Calculated properties

Compound  Space group  Case  Functional  Remark  Result
indium gallium zinc oxide (ZnInGaO4)  #160  Sb_Zn, ordered supercell, q = +2, 1 unpaired e⁻, free carriers excluded as phonon scatterers, 1×10²⁰ defects/cm³, averaged over all directions  r2SCAN + T-matrix and Boltzmann transport  this method missed its lab check on dopants that give free carriers; the defect's scattering is probably a little low; leaves out scattering by the defect's spin or reorientation; the real, disordered material conducts heat much less well  κ_ph at room temperature for a 20 nm phonon-boundary scattering length 4.47 W/mK; κ_ph at room temperature for a 100 nm phonon-boundary scattering length 6.51 W/mK; κ_ph at room temperature for a 1000 nm phonon-boundary scattering length 8.86 W/mK
amorphous In-Ga-Zn oxide (In:Ga:Zn = 1:3:6)  -  O atom (bonded to 1 Ga and 2 Zn; 3.38 Å from the defect) at interstitial H (charge -1; as H on metal; nearest metals Zn at 1.7 Å, Zn at 1.7 Å, Ga at 2.9 Å, Zn at 3.1 Å and Ga at 3.4 Å)  HSE06 on r2SCAN geometries  such values missed their lab check; a learned potential made the glass; usually not the lowest form at this charge  electric quadrupole coupling constant C_Q of the O-17 nucleus 5.04 MHz
amorphous GaZnO_x (Ga/Zn = 2/1)  -  O atom (of those within 4 Å) whose 1s level changes most at an O vacancy (charge +2)  r2SCAN with a full core hole  such values missed their lab check; a learned potential made the glass; some sites include a lasting rearrangement of the glass  O K-edge XAS onset energy averaged over the 9 sites coordinated by 3 Ga (at a cross section of 0.25 Mb, broadened by 1 eV, aligned to the experimental ZnO peak) 532.73 eV; average O K-edge XAS onset for the 3 atoms with 3 Ga and 1 Zn nearest neighbors (σ_abs = 0.25 Mb, 1 eV broadening, calibrated against the measured peak of ZnO) 532.72 eV; average O K-edge XAS onset for the 3 atoms with 1 Ga and 3 Zn nearest neighbors (σ_abs = 0.25 Mb, 1 eV broadening, calibrated against the measured peak of ZnO) 532.28 eV; spectral center of mass of the oxygen K-edge XAS within 528–548 eV, after 1 eV broadening and alignment to the measured ZnO peak, mean over 34 sites 538.69 eV; center of gravity of the O K-edge absorption spectrum between 528 and 548 eV (broadened by 1 eV, calibrated against the measured peak of ZnO, lowest of 34 sites) 538.36 eV; centre of gravity of the oxygen K-edge X-ray absorption from 528 to 548 eV, with 1 eV broadening and the energy scale set by the measured ZnO peak, largest of 34 site values 539.14 eV
reaction Si3H8* → SiH3SiHSiH3* + H* on Ni-terminated δ-Ni2Si(100) (axes b < a < c) precovered with 5.7 CO per nm²  -  lateral cell area: 1.05 nm²  harmonic transition-state theory on RPBE//rev-vdW-DF2  the layer rearranges into a higher form than its reference, and a lower one may exist; it may split as it lands  base-10 logarithm of the forward reaction rate constant in s⁻¹ at 200 °C 5.9; base-10 logarithm of the forward reaction rate constant in s⁻¹ at 300 °C 7.1; base-10 logarithm of the forward reaction rate constant in s⁻¹ at 400 °C 8.0